First-principles data

1. β-uranium disilicide: DFT (r2SCAN) share of sunlight that a flat surface absorbs 40 %, plasmonic quality −ε1/ε2 at 633 nm 0.11, reflectance at 633 nm 57 %, contrast of the reflectance between polarisations at 633 nm 12 points, ratio of the second-greatest to the greatest of the three principal plasma energies 0.53
2. niobium mononitride (P-62m, no. 189): DFT-PBEsol resistivity at 300 K of a square wire 8 nm wide 34.5 μΩ cm
3. SrCd2In (P4/mmm, no. 123): DFT-PBEsol theoretical band gap 0.00 eV
4. iron tetraphosphide (C2/c, no. 15): DFT (r2SCAN) electronic permittivity 16.07, lowest optical vibration 169 cm⁻¹, highest vibration at Γ, with the longitudinal shift 573 cm⁻¹, largest principal refractive index 4.23, mean Born charge of Fe -4.61 e
5. Ni3N (P6322), element: Ni: DFT (r2SCAN) mean screening shift of Ni 2p3/2 -0.27 eV
6. ScAu2In (Fm-3m): r²SCAN, from the optical spectrum plasma energy of the free electrons 6.13 eV
7. indium(II) selenide (R3m, no. 160): HSE06+D3 net moment 0.00 μB per atom
8. Li6BeO4 (Pban, no. 50), temperature: 300, bands: hse06, carriers: holes, doping: 19: strained cells' levels (r²SCAN, without spin-orbit coupling) holes' deformation potential 2.3 eV
9. In2O2(CN2) (P-3m1): DFT (r2SCAN) net moment 0.00 μB per atom
10. Rb4LiBiSe (R3m, no. 160): PET-MAD, harmonic (on a structure that the potential relaxed and DFT didn't) lowest optical phonon at Γ (negative if imaginary) by a learned potential 26 cm⁻¹, highest phonon at Γ without the LO shift by a learned potential 513 cm⁻¹, lowest phonon among the waves that double the cell (negative if imaginary) by a learned potential 11 cm⁻¹, most imaginary phonon (negative, or 0 if there is none) by a learned potential 0 cm⁻¹, top of the phonon spectrum by a learned potential 516 cm⁻¹, mean phonon frequency by a learned potential 97 cm⁻¹
11. KGa2Ge2 (I4/mmm, no. 139): r²SCAN+rVV10 density 4.94 g/cm³, cohesive energy 3.17 eV/atom, states at Fermi level 0.19 per eV per atom
12. ScRh3H5 (P-42m, no. 111): DFT (r2SCAN) theoretical band gap 0.00 eV
13. RbHg2 (Imma, no. 74): DFT (r2SCAN) states at Fermi level 0.539 per eV per atom
14. RbAgTe (Pmma, no. 51): r²SCAN+rVV10 net moment 0.00 μB per atom
15. CaAu2 (P6/mmm, no. 191), wavelength: 633, thickness: 10: DFT-PBEsol least plasma energy over polarisations 5.00 eV, reflectance at 633 nm 59 %, plasmonic quality −ε1/ε2 at 633 nm 0.58, lightness L* 82, redness a* -7, yellowness b* 22
16. MgNi6CuN2 (Fm-3m, no. 225): DFT (r2SCAN) (remark: the magnetic order is undecided) net moment 0.10 μB per atom